First-principles data

Crystal & Symmetry & Theory & Remark & Formation energy [eV/atom] \\
\hline
intermetallic Ti$_2$NbAl$_9$ & No. 69 & DFT-LDA & doubtful: it includes the strain energy of another functional's geometry & -0.43 \\
Rb2AgF3 & Immm & r2SCAN+SOC & - & -2.26 \\
HfSnO$_4$ (hafnium tin oxide) & No. 47 & r2SCAN meta-GGA & - & -2.89 \\
ordered Ta$_{0.5}$Nb$_{0.5}$S$_{1.75}$Se$_{0.25}$ & No. 156 & HSE06 hybrid DFT & doubtful: it includes the strain energy of another functional's geometry & -1.09 \\
Ca$_6$SnO$_8$ (calcium tin oxide) & No. 225 & r2SCAN meta-GGA & - & -3.01 \\
ordered Rb$_{0.6}$Na$_{0.4}$I & No. 71 & DFT-LDA & doubtful: it includes the strain energy of another functional's geometry & -1.63 \\
SnPt$_4$S$_3$Se$_7$ & No. 156 & r2SCAN+rVV10 & - & -0.45 \\
La$_2$C$_2$N$_4$ClF & No. 6 & DFT (PBEsol) & - & -1.48 \\
intermetallic Pd$_3$Sn$_4$ & No. 12 & DFT-LDA & doubtful: it includes the strain energy of another functional's geometry & -0.50 \\
NaTaN$_2$ (sodium tantalum nitride) & No. 122 & LAK & - & -1.18 \\
In5Al2P7 & R3m & r2SCAN meta-GGA & - & -0.46 \\
ordered MgSiP$_{0.5}$As$_{1.5}$ & No. 5 & r2SCAN+rVV10 & - & -0.43 \\
K2HgTe & Fm-3m & PET-OMat-S+D3(BJ) (machine-learned potential) & - & -0.79 \\
intermetallic CrMo$_3$Ru$_2$ & No. 166 & RPA@r2SCAN & - & 0.31 \\
TiNiSb & P63mc & DFT-LDA & - & -0.52 \\
chalcopyrite CuBS$_2$ & - & DFT-LDA & - & -0.51 \\
ordered Ba$_{0.5}$Sr$_{0.5}$Zn$_2$O$_3$ & No. 12 & DFT-LDA & - & -2.11 \\
Rb$_2$CdF$_4$ (rubidium cadmium fluoride) & No. 139 & r2SCAN+D3(BJ)-ATM & - & -2.79 \\
Cs2AgSb & Cmcm & LAK & - & -0.51 \\
BaMg$_2$Sb$_2$ (barium magnesium antimonide) & No. 139 & HSE06 hybrid DFT & doubtful: it includes the strain energy of another functional's geometry & -0.88 \\
LaCuGe$_3$ (lanthanum copper germanide) & No. 107 & DFT (PBEsol) & - & -0.48 \\
WTa2S5Te & P3m1 & DFT-LDA & - & -0.96 \\
intermetallic CaLa$_2$Cd$_3$ & No. 123 & r2SCAN+SOC & - & -0.38 \\
Cu$_6$Al$_2$B (copper aluminum boride) & No. 225 & rev-vdW-DF2 & doubtful: it includes the strain energy of another functional's geometry & 0.06 \\
ordered Al$_{0.75}$Ga$_{0.25}$Te$_{0.5}$Se$_{0.25}$S$_{0.25}$ & No. 8 & optB86b-vdW & doubtful: it includes the strain energy of another functional's geometry & -0.56 \\
Al$_5$InSbAs$_5$ & No. 8 & r2SCAN meta-GGA & - & -0.26 \\
NbSi$_3$C$_3$Sn & No. 6 & rSCAN & doubtful: it includes the strain energy of another functional's geometry & 0.42 \\
intermetallic Ir$_3$Au & No. 166 & MACE-MPA-0 (machine-learned potential) & - & 0.17 \\
intermetallic Nb$_3$Mo$_3$Al$_2$ & No. 25 & MACE-MPA-0 (machine-learned potential) & - & -0.22 \\
CaMgLaWO$_6$ & No. 8 & DFT (PBEsol) & - & -2.65 \\
Mg$_2$CdSe$_2$Te & No. 36 & optB86b-vdW & doubtful: it includes the strain energy of another functional's geometry & -0.93 \\
YAlC & Cmcm & r2SCAN+D3(BJ) & - & -0.57 \\